Simulation summary

Task: estimate the r²SCAN result for N at the W Σ3 (111) symmetric tilt GB with [1-10] tilt axis (bcc) (1 solute atom per 0.70 nm²) (remark: this method missed its lab check).
Answer: min E_seg vs. interstitial solute in bulk W (E_seg < 0: segregation favored) -3.28 eV